Crystal, Symmetry, Functional, Result
BaMnAsF, P4/nmm, r²SCAN+rVV10, energy separation between the highest and second-highest valence bands at the VBM k-point 0.00 eV; minimum energy separation to the next conduction band for states near the CBM 0.00 eV; minimum energy spacing between the highest and second-highest valence bands near the band edge 0.00 eV; abs(Ec↑ − Ec↓) 0.00 eV; energy separation between the VBM and the opposite-spin valence band edge 0.00 eV
alpha-zirconium nitride bromide, -, r²SCAN+rVV10, energy separation between the highest and second-highest valence bands at the VBM k-point 0.50 eV; minimum energy separation to the next conduction band for states near the CBM 1.31 eV; minimum energy spacing between the highest and second-highest valence bands near the band edge 0.50 eV; abs(Ec↑ − Ec↓) 0.00 eV; energy separation between the VBM and the opposite-spin valence band edge 0.00 eV; avg. intralayer electron eff. mass 0.35 m0
BiLiOI2, P4/nmm, DFT-r2SCAN, energy separation between the highest and second-highest valence bands at the VBM k-point 0.22 eV; minimum energy separation to the next conduction band for states near the CBM 0.83 eV; minimum energy spacing between the highest and second-highest valence bands near the band edge 0.00 eV
Cu5LiBr6, P3m1, DFT-r2SCAN, energy separation between the highest and second-highest valence bands at the VBM k-point 0.00 eV; minimum energy separation to the next conduction band for states near the CBM 0.54 eV; minimum energy spacing between the highest and second-highest valence bands near the band edge 0.00 eV; mean in-plane me* (r²SCAN) 0.34 m0
Bi3O2SBr3, P4mm, r²SCAN+rVV10, energy separation between the highest and second-highest valence bands at the VBM k-point 1.02 eV; minimum energy separation to the next conduction band for states near the CBM 0.55 eV; minimum energy spacing between the highest and second-highest valence bands near the band edge 0.90 eV; averaged effective mass of the heavier carrier type (electron or hole) 0.36 m0
Mg2SbI, R-3m, r²SCAN+rVV10, energy separation between the highest and second-highest valence bands at the VBM k-point 0.00 eV; limited electron density-of-states effective mass 1.81 m0
Cd2RbSbBr2, P-4m2, r²SCAN+rVV10, energy separation between the highest and second-highest valence bands at the VBM k-point 1.23 eV; minimum energy separation to the next conduction band for states near the CBM 2.07 eV; minimum energy spacing between the highest and second-highest valence bands near the band edge 1.06 eV; abs(Ec↑ − Ec↓) 0.00 eV; energy separation between the VBM and the opposite-spin valence band edge 0.00 eV
In2BaBr4, Pmn21, r²SCAN+rVV10, energy separation between the highest and second-highest valence bands at the VBM k-point 0.00 eV; minimum energy separation to the next conduction band for states near the CBM 0.40 eV; minimum energy spacing between the highest and second-highest valence bands near the band edge 0.00 eV